DFT results

crystal  symmetry  method  maximum PM-phase persistent d-shell moment [μ_B]  max. d-shell μ_inst [μ_B]  quasiparticle mass enhancement factor m*/mb
Ti3WC4  No. 38  PBEsol+DMFT  0.026  1.476  1.061